| formula | system | functional | remark | ΔE_seg from a substitutional site in bulk RhAl (negative = attractive) [eV] |
|---|---|---|---|---|
| Cr substituting for Al at the Σ3 (111)[1-10] symmetric tilt grain boundary in CsCl-type RhAl | substituting on the most open Al site, one solute atom per 0.61 nm² | r2SCAN meta-GGA | not checked against measurements | 0.14 |